Calculated properties

[r2SCAN] alpha-quartz SiO2 (space group P3221), As on Si's site next to a vacancy of O, charge -1, atom: Si with 3 O at 1.65 to 1.68 Å and 1 As at 2.60 Å, 1.6 Å from the defect: ground-state q_Bader(Si) = 2.18 e, shift in the QTAIM atomic charge of Si from its value in the defect-free crystal = -1.05 e
[rev-vdW-DF2] CH3NC(CH3)N adsorbed on Sc/Si-terminated ScSi(010) (axes c < a < b) (remark: the program warned about an electronic state): d(N_ads–Sc_surf), shortest = 1.97 Å, d(C_ads–Sc_surf), shortest = 2.72 Å, max. C-N bond length (adsorbate) = 1.45 Å, d_C–C of the adsorbed species = 1.51 Å